First-principles data

MoMnO4 [Cmmm] (at 5 GPa) was studied in DFT (PBE), where its total magnetic moment per atom equals 0.41 Bohr magnetons per atom.
An isolated sheet of Br6GeZn was studied in PET-OMAD-S (machine-learned potential), where its lowest zone-center optical phonon frequency (negative if imaginary) equals 53.54 cm-1.
In2S6Zn3 [P3m1, No. 156] ((0001) plane strained biaxially by +1.2%) was studied in PBE+D3(BJ), where its E_strain equals 2.167 meV/atom and its avg. in-plane stress (+ = tension) equals 1.325 GPa.
MoTa [Pm-3m, No. 221] was studied in DFT (PBE), where its N(E) within ~0.2 eV of EF equals 0.636 states/eV per atom, its average vF equals 7.455 10⁵ m/s, its ħω_p (directional average) equals 7.858 eV and its bulk resistivity × MFP, directional mean equals 6.947 10⁻¹⁶ Ω m².